MACE-MPA-0 (machine-learned potential) predicts that NaLiAg8Cl10 (P-1) has a V/N of 21.9 Å³/atom.

PBE+D3(BJ) gives monoclinic In<sub>2</sub>SiGeO<sub>7</sub> (Cm, #8) an electron effective mass m* of 0.30 m_0.

LDA predicts that O<sub>i</sub><sup>×</sup> in hexagonal NbWS<sub>2</sub>Se<sub>2</sub> (P-6m2, #187) (supercell size: 24 atoms) (remark: doubtful) has an electronic density of states near the Fermi level (within about 0.4 eV) of 0.469 states/eV per atom.

WC gives a sheet of Fe2STe (P21/m) (1 layer) (remark: doubtful) an electronic density of states near the Fermi level (within about 0.2 eV) of 0.633 states/eV per atom, a spin polarization near the Fermi level of 34.37 % and a max. atomic spin moment m<sub>s</sub> of 2.101 μ_B.

HSE06@PBE predicts that rhombohedral GeSiO<sub>3</sub> (R-3, #148) has a theoretical min. direct gap of 4.843 eV.

PET-MAD-S 1.6 (machine-learned potential) gives a (0001) slab of rhombohedral Zr<sub>3</sub>N<sub>2</sub> (R-3c, #167) (5.2 Å thick film) a specific surface energy of 2.58 J m-2.

PET-OMat-S (machine-learned potential) predicts that RuIrGaAl (P4mm) has a lowest ω<sub>opt</sub>(Γ) (< 0 if imaginary) of 103.8 cm-1.

AM05 gives Ga<sub>In</sub> in hexagonal CaIn<sub>2</sub> (P6<sub>3</sub>/mmc, #194) (6.25% Ga-doped, under -2.4% (0001) epitaxial strain) (remark: doubtful: the k-mesh, or the interpolation on it, may be too coarse) an electronic density of states near the Fermi level (within about 0.4 eV) of 0.145 states/eV per atom.

PBEsol predicts that a (110) slab of cubic YHg (Pm-3m, #221) (13.0 Å thick film) has a theoretical band gap of 0.00 eV.

LDA gives the (100) surface of TiCuAl2 (Pmn21) (6.2 Å film) a specific surface energy of 1.85 J m-2.

In the lab, Pt2Si (I4/mmm) shows a = 3.93, c = 5.92 Å (ZrH2 type) and a density of 16.268 g/cm³ (X-ray). PBEsol gives alpha-diplatinum silicide an a-axis length of 3.929 Å, a c-axis lattice parameter of 5.945 Å, a ρ of 15.14 g/cm³, an average nearest-neighbour interatomic distance of 2.463 Å and a mean Si–neighbor distance (8 nearest neighbors) of 2.463 Å.

SevenNet-0 (machine-learned potential) gives a (010) slab of orthorhombic GaTaO<sub>4</sub> (gallium orthotantalate) (Pmc2<sub>1</sub>, #26) (5.0 Å thick film) a specific surface energy of 0.26 J m-2.